Calculated properties

Q: What does DFT-r2SCAN give for the (010) surface of Cd4ZnSeTe4 (Cm) (6.7 Å film)?
A: The specific surface energy is 0.30 J/m^2.

Q: What does r²SCAN+D3(BJ)-ATM give for the (100) surface of NaAlSe2 (I4/mcm) (11.3 Å film)?
A: The specific surface energy is 0.29 J/m^2.